Hf3Co2Au3 in P-62m, (10-10) surface, 12.0 Å film by HSE → average DOS within approximately ±0.2 eV of the Fermi level 0.402 states/eV per atom
kesterite Cu2ZnGeS4, Se substituting for Ge, 1 in 4 by PET-OMat-S+D3(BJ) (machine-learned potential) → substitution energy E_sub 2.61 eV
Pb2ZnSnSe2Te2 in P-1 by r²SCAN → atomic volume 28.8 Å³/atom
triclinic MgCu2Zn10 in P-1, Co substituting for Cu (site 2 of 2), 1 in 4 by MACE-MPA-0 (machine-learned potential) (remark: doubtful) → substitution energy E_sub 0.12 eV
keithconnite (Pd20Te7), Br substituting for Te (12-fold site), 1 in 14 by MACE-MPA-0 (machine-learned potential) → substitution energy E_sub 1.61 eV
tetragonal NbIn in I4/mmm, Tl substituting for In, 1 in 12 by r2SCAN+SOC (remark: doubtful: it includes the strain energy of another functional's geometry) → substitution energy E_sub 0.47 eV
tetragonal TiNi4P2 in P4_2/mnm, (0 0 1) slab, 7.0 Å film by GGA-PBEsol → electron work function 4.81 eV
SrSeO4 in P21/c by PBEsol+D3(BJ) (remark: doubtful: it includes the strain energy of another functional's geometry) → formation enthalpy -1.78 eV atom⁻¹ [measured: formation enthalpy -1.974 eV/atom (298 K)]
rhombohedral MoPd3 in R-3m, (11-20) slab, 8.2 Å film by MS-B86bl → average DOS within approximately ±0.2 eV of the Fermi level 0.985 states/eV per atom
alpha-Sn in Fd-3m, Mo substituting for Sn, 1 in 32 by AM05 (remark: doubtful) → spin polarization near the Fermi level -5.54 %
tetragonal TiVGe in I4/mmm, (0 0 1) slab, 13.8 Å film by HSE → average DOS within approximately ±0.2 eV of the Fermi level 0.363 states/eV per atom
rhombohedral NaYSSe in R3m by r2SCAN+D3(BJ)-ATM → atomic volume 23.7 Å³/atom
M'-type LuTaO4 by mTASK → calculated largest eigenvalue gap in the neighborhood of the Fermi level 5.403 eV, calculated HOMO-LUMO gap 5.403 eV
tetragonal TaNbPd in P4/nmm by MACE-MPA-0 (machine-learned potential) → K_0 198 GPa
orthorhombic Zr4V8W4C7N in Fmm2 by r²SCAN → mass per unit volume 9.037 g/cc, mean nearest-neighbor separation 2.060 Å, lattice constant a 8.947 Å, b 9.046 Å, unit-cell edge length c 14.58 Å, mean interatomic distance between nitrogen and its 6 nearest neighbouring atoms 2.240 Å
In2Ga2SnO8 in C2/m, neutral O vacancy (next to 1 In and 2 Sn), 39-atom cell by r2SCAN+D3(BJ) → calculated largest eigenvalue gap in the neighborhood of the Fermi level 2.136 eV, calculated HOMO-LUMO gap 2.136 eV
tetragonal V3Mo2Pd in P4/mmm by vdW-DF-cx → average DOS within approximately ±0.4 eV of the Fermi level 1.042 states/eV per atom
A15 V3Au by DFT-LDA → average DOS within approximately ±0.4 eV of the Fermi level 1.433 states/eV per atom
Sc5SiSe4 in I4/m, (100) surface, 4.3 Å film by HSE → average DOS within approximately ±0.2 eV of the Fermi level 0.320 states/eV per atom
monoclinic Ag2F5 in C2/c, (1 0 0) slab, 13.5 Å film by HSE → average DOS within approximately ±0.2 eV of the Fermi level 0.344 states/eV per atom
SnAsTe3, P substituting for As in a sheet, 1 in 7 by r2SCAN+SOC (remark: doubtful: the cells may differ in a second way, such as a distortion that only some of them made, so their differences needn't come from the stated change) → average DOS within approximately ±0.4 eV of the Fermi level 0.388 states/eV per atom
YBiSe in P4/nmm, (100) surface, 10.6 Å film by AM05 (remark: doubtful: it includes the strain energy of another functional's geometry) → surface energy σ 0.51 J/m²
tetragonal NbAsO5 in P4/n, (1 0 0) slab, 6.6 Å film by MS0 → CBM depth below vacuum 4.96 eV
CsTiTe2 in C2/c by PET-OMat-S+D3(BJ) (machine-learned potential) → lowest ω_opt(Γ) (< 0 if imaginary) 31.52 cm^-1
tetragonal VPt7 in I4/mmm, (1 0 0) slab, 7.8 Å film by r²SCAN → mean nearest-neighbor separation 2.650 Å, film thickness (nucleus to nucleus) 5.810 Å, shortest interatomic contact 2.551 Å
Ir in I4/mmm, Nb substituting for Ir, 1 in 36 by r²SCAN → lattice constant a 2.724 Å, unit-cell edge length c 3.849 Å, ⟨d_NN⟩ (dopant site, 12-fold coordination) 2.726 Å, per-atom volume change ΔV/V_0 0.547 %
tetragonal Ti4MnSe8 in I-4m2, neutral antisite Mn on the Ti sublattice, 26-atom cell, from the pure elements by MACE-MPA-0 (machine-learned potential) → ΔE_f 1.71 eV
FeTi2O5 in Cmcm, (001) surface, 15.0 Å film by HISS → calculated energy gap 3.04 eV
Ti2Fe3Pt4 in C2/m, (001) surface, 23.0 Å film by HISS (remark: doubtful) → electron work function 4.21 eV
monoclinic In4AsSb3 in Pm, neutral Sb vacancy (site 3 of 3), 32-atom cell, from the pure elements by r2SCAN+SOC (remark: doubtful: it includes the strain energy of another functional's geometry) → ΔE_f 2.27 eV
hexagonal RbMo3S3 in P6_3/m, Mn substituting for Mo, 16.7% Mn by BLYP (remark: doubtful: the moment doesn't fit the electron count, so bands are partly filled on this k-mesh) → calculated HOMO-LUMO gap 0.000 eV
monoclinic Sn5Ge3Si4 in Pm, Ga substituting for Si (next to 2 Ge and 2 Si), 1 in 8 by r²SCAN → average DOS within approximately ±0.4 eV of the Fermi level 0.131 states/eV per atom